First-principles data

amorphous InGaZnO4 generated with a cooling rate of 3 K/ps, O atom (of a hydroxyl; neighbours In at 2.19 Å (which has 6 O), In at 2.20 Å (5 O), In at 2.29 Å (5 O); H at 0.997 Å; 1.0 Å from the defect) at interstitial H (charge +1; as a hydroxyl; nearest metals In at 2.5 Å, In at 2.7 Å, In at 2.7 Å, Zn at 2.7 Å and Ga at 2.7 Å) / LAK ΔSCF on r²SCAN geometries (remark: a learned potential made the glass; without the cell's charged background, about 0.2 eV higher per unit of positive charge) / XPS chemical shift ΔEb of the O 1s level relative to its mean in the defect-free film: 1.75 eV